{"formula": "chalcopyrite zinc tin nitride", "sg": "I-42d, No. 122", "xc": "PBEsol", "formation energy [eV per atom]": -0.05}
{"formula": "rock-salt SrSe", "sg": "Fm-3m", "xc": "PBEsol", "orientation-averaged phonon thermal conductivity at 300 K [W/mK]": 15.21, "directionally averaged lattice thermal conductivity at 300 K without isotope scattering [W/mK]": 16.21}
{"formula": "cubic MgLuCu2", "sg": "Fm-3m, No. 225", "xc": "WC", "density of states within about 0.2 eV of the Fermi energy [states/eV per atom]": 0.679, "mean Fermi velocity ⟨v_F⟩ [10⁵ m/s]": 5.370}
{"formula": "cubic NaSrAs", "sg": "F-43m, No. 216", "xc": "PBEsol+D3", "electron effective mass m* [m_0]": 0.17}